First-principles data

Boltzmann equation in PET-OMat, on a structure that the potential relaxed and DFT didn't run on CaVO2 (R-3m), temperature: 300 finished: mean relative phonon linewidth at room temperature (BTE, machine-learning potential) = 0.90 %, relative coherence contribution to the lattice thermal conductivity at room temperature (BTE, machine-learned potential) = 0.74 %, MLIP-BTE ratio of four-phonon to total scattering for heat-conducting modes at room temperature = 6.3 %, thermal-conductivity-weighted median phonon mean free path at room temperature from the BTE with a machine-learning interatomic potential = 20.4 nm
Boltzmann equation in PET-OMat, on a structure that the potential relaxed and DFT didn't run on α-copper(II) orthovanadate, temperature: 300 finished: mean relative phonon linewidth at room temperature (BTE, machine-learning potential) = 2.40 %, relative coherence contribution to the lattice thermal conductivity at room temperature (BTE, machine-learned potential) = 7.25 %, MLIP-BTE ratio of four-phonon to total scattering for heat-conducting modes at room temperature = 9.1 %, thermal-conductivity-weighted median phonon mean free path at room temperature from the BTE with a machine-learning interatomic potential = 23.5 nm
Boltzmann equation in PET-OMat, on a structure that the potential relaxed and DFT didn't run on spinel nickel germanate, temperature: 300 finished: mean relative phonon linewidth at room temperature (BTE, machine-learning potential) = 1.04 %, relative coherence contribution to the lattice thermal conductivity at room temperature (BTE, machine-learned potential) = 1.78 %, MLIP-BTE ratio of four-phonon to total scattering for heat-conducting modes at room temperature = 2.8 %, thermal-conductivity-weighted median phonon mean free path at room temperature from the BTE with a machine-learning interatomic potential = 122.1 nm
Boltzmann equation in PET-OMat, on a structure that the potential relaxed and DFT didn't run on In3CrO6 (No. 148), temperature: 300 finished: mean relative phonon linewidth at room temperature (BTE, machine-learning potential) = 1.60 %, relative coherence contribution to the lattice thermal conductivity at room temperature (BTE, machine-learned potential) = 3.68 %, MLIP-BTE ratio of four-phonon to total scattering for heat-conducting modes at room temperature = 4.0 %, thermal-conductivity-weighted median phonon mean free path at room temperature from the BTE with a machine-learning interatomic potential = 99.1 nm
Boltzmann equation in PET-OMat, on a structure that the potential relaxed and DFT didn't run on alpha-copper(II) iodate, temperature: 300 finished: mean relative phonon linewidth at room temperature (BTE, machine-learning potential) = 3.92 %, relative coherence contribution to the lattice thermal conductivity at room temperature (BTE, machine-learned potential) = 22.58 %, MLIP-BTE ratio of four-phonon to total scattering for heat-conducting modes at room temperature = 13.4 %, thermal-conductivity-weighted median phonon mean free path at room temperature from the BTE with a machine-learning interatomic potential = 12.4 nm
Boltzmann equation in PET-OMat, on a structure that the potential relaxed and DFT didn't run on Mn3Nb6O11 (No. 164), temperature: 300, grain: 50 finished: mean relative phonon linewidth at room temperature (BTE, machine-learning potential) = 1.17 %, relative coherence contribution to the lattice thermal conductivity at room temperature (BTE, machine-learned potential) = 2.61 %, MLIP-BTE ratio of four-phonon to total scattering for heat-conducting modes at room temperature = 3.2 %, thermal-conductivity-weighted median phonon mean free path at room temperature from the BTE with a machine-learning interatomic potential = 87.1 nm
Boltzmann equation in PET-OMat, on a structure that the potential relaxed and DFT didn't run on chromium(II) phosphate (Cr3(PO4)2) (No. 14), temperature: 300 finished: mean relative phonon linewidth at room temperature (BTE, machine-learning potential) = 1.76 %, relative coherence contribution to the lattice thermal conductivity at room temperature (BTE, machine-learned potential) = 8.14 %, MLIP-BTE ratio of four-phonon to total scattering for heat-conducting modes at room temperature = 8.7 %, thermal-conductivity-weighted median phonon mean free path at room temperature from the BTE with a machine-learning interatomic potential = 24.4 nm
Boltzmann equation in PET-OMat, on a structure that the potential relaxed and DFT didn't run on NaGd2Se3 (No. 12), temperature: 300 finished: mean relative phonon linewidth at room temperature (BTE, machine-learning potential) = 1.48 %, MLIP-BTE ratio of four-phonon to total scattering for heat-conducting modes at room temperature = 8.1 %, thermal-conductivity-weighted median phonon mean free path at room temperature from the BTE with a machine-learning interatomic potential = 70.0 nm
Boltzmann equation in PET-OMat, on a structure that the potential relaxed and DFT didn't run on manganese orthotellurate (Mn3TeO6) (No. 148), temperature: 300, grain: 20 finished: mean relative phonon linewidth at room temperature (BTE, machine-learning potential) = 3.03 %, relative coherence contribution to the lattice thermal conductivity at room temperature (BTE, machine-learned potential) = 12.40 %, MLIP-BTE ratio of four-phonon to total scattering for heat-conducting modes at room temperature = 9.6 %, thermal-conductivity-weighted median phonon mean free path at room temperature from the BTE with a machine-learning interatomic potential = 27.8 nm
Boltzmann equation in PET-OMat, on a structure that the potential relaxed and DFT didn't run on EuGd2Te4 (No. 10), temperature: 300 finished: mean relative phonon linewidth at room temperature (BTE, machine-learning potential) = 1.42 %, relative coherence contribution to the lattice thermal conductivity at room temperature (BTE, machine-learned potential) = 4.08 %, MLIP-BTE ratio of four-phonon to total scattering for heat-conducting modes at room temperature = 10.8 %, thermal-conductivity-weighted median phonon mean free path at room temperature from the BTE with a machine-learning interatomic potential = 16.1 nm
Boltzmann equation in PET-OMat, on a structure that the potential relaxed and DFT didn't run on CuNiMnO4 (No. 74), temperature: 300 finished: mean relative phonon linewidth at room temperature (BTE, machine-learning potential) = 2.06 %, relative coherence contribution to the lattice thermal conductivity at room temperature (BTE, machine-learned potential) = 6.54 %, MLIP-BTE ratio of four-phonon to total scattering for heat-conducting modes at room temperature = 8.0 %, thermal-conductivity-weighted median phonon mean free path at room temperature from the BTE with a machine-learning interatomic potential = 25.5 nm
Boltzmann equation in PET-OMat, on a structure that the potential relaxed and DFT didn't run on alpha-manganese molybdate (No. 12), temperature: 300 finished: mean relative phonon linewidth at room temperature (BTE, machine-learning potential) = 7.61 %, relative coherence contribution to the lattice thermal conductivity at room temperature (BTE, machine-learned potential) = 34.47 %, MLIP-BTE ratio of four-phonon to total scattering for heat-conducting modes at room temperature = 23.4 %, thermal-conductivity-weighted median phonon mean free path at room temperature from the BTE with a machine-learning interatomic potential = 12.5 nm
Boltzmann equation in PET-MAD, on a structure that the potential relaxed and DFT didn't run on Ag2CdSiTeSe3 (No. 8), temperature: 300 finished: mean relative phonon linewidth at room temperature (BTE, machine-learning potential) = 9.25 %
Boltzmann equation in PET-OMat, on a structure that the potential relaxed and DFT didn't run on Tm2C2Te (No. 15), temperature: 300 finished: mean relative phonon linewidth at room temperature (BTE, machine-learning potential) = 3.92 %, relative coherence contribution to the lattice thermal conductivity at room temperature (BTE, machine-learned potential) = 10.18 %, MLIP-BTE ratio of four-phonon to total scattering for heat-conducting modes at room temperature = 13.0 %, thermal-conductivity-weighted median phonon mean free path at room temperature from the BTE with a machine-learning interatomic potential = 8.0 nm
Boltzmann equation in PET-MAD, on a structure that the potential relaxed and DFT didn't run on Ti3GeO8 (No. 10), temperature: 300, grain: 20 finished: mean relative phonon linewidth at room temperature (BTE, machine-learning potential) = 10.38 %
Boltzmann equation in PET-OMat, on a structure that the potential relaxed and DFT didn't run on Ac6NpO12 (R-3), temperature: 300, grain: 50 finished: mean relative phonon linewidth at room temperature (BTE, machine-learning potential) = 2.46 %, relative coherence contribution to the lattice thermal conductivity at room temperature (BTE, machine-learned potential) = 10.55 %, MLIP-BTE ratio of four-phonon to total scattering for heat-conducting modes at room temperature = 5.6 %, thermal-conductivity-weighted median phonon mean free path at room temperature from the BTE with a machine-learning interatomic potential = 39.1 nm
Boltzmann equation in PET-OMat, on a structure that the potential relaxed and DFT didn't run on Mn2TiO6 (P-31m), temperature: 300 finished: mean relative phonon linewidth at room temperature (BTE, machine-learning potential) = 1.60 %, relative coherence contribution to the lattice thermal conductivity at room temperature (BTE, machine-learned potential) = 5.00 %, MLIP-BTE ratio of four-phonon to total scattering for heat-conducting modes at room temperature = 10.0 %, thermal-conductivity-weighted median phonon mean free path at room temperature from the BTE with a machine-learning interatomic potential = 15.4 nm
Boltzmann equation in PET-MAD, on a structure that the potential relaxed and DFT didn't run on K2ZrV2O8 (No. 147), temperature: 300 finished: mean relative phonon linewidth at room temperature (BTE, machine-learning potential) = 8.91 %
Boltzmann equation in PET-MAD, on a structure that the potential relaxed and DFT didn't run on Y5GaTe5 (No. 12), temperature: 300 finished: mean relative phonon linewidth at room temperature (BTE, machine-learning potential) = 1.45 %, relative coherence contribution to the lattice thermal conductivity at room temperature (BTE, machine-learned potential) = 4.59 %, MLIP-BTE ratio of four-phonon to total scattering for heat-conducting modes at room temperature = 11.6 %, thermal-conductivity-weighted median phonon mean free path at room temperature from the BTE with a machine-learning interatomic potential = 17.7 nm
Boltzmann equation in PET-OMat, on a structure that the potential relaxed and DFT didn't run on Ca2V3O8 (C2/m), temperature: 300 finished: mean relative phonon linewidth at room temperature (BTE, machine-learning potential) = 2.91 %, relative coherence contribution to the lattice thermal conductivity at room temperature (BTE, machine-learned potential) = 8.33 %, MLIP-BTE ratio of four-phonon to total scattering for heat-conducting modes at room temperature = 5.2 %, thermal-conductivity-weighted median phonon mean free path at room temperature from the BTE with a machine-learning interatomic potential = 33.9 nm
Boltzmann equation in PET-OMat, on a structure that the potential relaxed and DFT didn't run on Sc4Ga2O (No. 227), temperature: 300 finished: mean relative phonon linewidth at room temperature (BTE, machine-learning potential) = 7.53 %, relative coherence contribution to the lattice thermal conductivity at room temperature (BTE, machine-learned potential) = 26.39 %, MLIP-BTE ratio of four-phonon to total scattering for heat-conducting modes at room temperature = 7.1 %, thermal-conductivity-weighted median phonon mean free path at room temperature from the BTE with a machine-learning interatomic potential = 13.6 nm
Boltzmann equation in PET-OMat, on a structure that the potential relaxed and DFT didn't run on BaMnTeO6 (No. 149), temperature: 300 finished: mean relative phonon linewidth at room temperature (BTE, machine-learning potential) = 1.10 %, relative coherence contribution to the lattice thermal conductivity at room temperature (BTE, machine-learned potential) = 3.00 %, MLIP-BTE ratio of four-phonon to total scattering for heat-conducting modes at room temperature = 8.0 %, thermal-conductivity-weighted median phonon mean free path at room temperature from the BTE with a machine-learning interatomic potential = 17.0 nm
Boltzmann equation in PET-OMat, on a structure that the potential relaxed and DFT didn't run on Cd2Mn3O8 (C2/m), temperature: 300 finished: mean relative phonon linewidth at room temperature (BTE, machine-learning potential) = 1.30 %, relative coherence contribution to the lattice thermal conductivity at room temperature (BTE, machine-learned potential) = 4.00 %, MLIP-BTE ratio of four-phonon to total scattering for heat-conducting modes at room temperature = 5.0 %, thermal-conductivity-weighted median phonon mean free path at room temperature from the BTE with a machine-learning interatomic potential = 45.1 nm
Boltzmann equation in PET-OMat, on a structure that the potential relaxed and DFT didn't run on MgNi4O8 (No. 166), temperature: 300 finished: mean relative phonon linewidth at room temperature (BTE, machine-learning potential) = 0.82 %, relative coherence contribution to the lattice thermal conductivity at room temperature (BTE, machine-learned potential) = 2.03 %, MLIP-BTE ratio of four-phonon to total scattering for heat-conducting modes at room temperature = 2.3 %, thermal-conductivity-weighted median phonon mean free path at room temperature from the BTE with a machine-learning interatomic potential = 43.1 nm